DFT results

| Formula | Space group | Case | Functional | Remark | net magnetic moment μ [μB/atom] |
|---|---|---|---|---|---|
| MnAg2 | C2/m | +1% biaxial strain in the (010) plane | r²SCAN | - | 0.00 |
| Al1 Co1 Pt1 Ru1 | F-43m, #216 | - | PBEsol | - | 0.41 |
| Cd3 V1 | Pm-3m, #221 | - | LDA | not the ground state; doubtful: the cells may be in different spin or electronic states, so their differences needn't come from the stated change | 0.35 |
| TiCo4Pt | F-43m | - | WC | doubtful | 0.92 |
| V2GaS4 | I41/amd | -2% uniaxial strain along [110] | r²SCAN | - | 0.00 |
| Ga2 Ni1 Rh3 | P-3m1, #164 | uniaxially strained by -2% along [1-100] | PBEsol | - | 0.16 |
| Ba2 Nd1 O6 Ru1 | Fm-3m, #225 | - | SOGGA11 | doubtful | 0.01 |
| Al2 Fe3 Si1 | P-3m1, #164 | (0001) biaxial strain, ε = +1% | PBEsol | - | 0.16 |
| Mn6 S1 Te5 | R3, #146 | uniaxially strained by +1.6% along [11-20] | r²SCAN | - | 0.00 |
| Pd3 Pt3 V2 | Pmmm, #47 | - | PBEsol | - | 0.00 |
| Cr1 Cu9 Sc2 | P4/mmm, #123 | - | r²SCAN | - | 0.38 |
| Mn7Pd9 | I4/mmm | at 3 GPa | PBEsol | not the ground state | 1.92 |